First-principles data

crystal	symmetry	system	theory	calculated energy band gap [eV]
L12 CrNi3	Pm-3m	-	PBEsol+SOC	0.00
SnSi6C	P3m1	external pressure of 10 GPa	LDA	0.00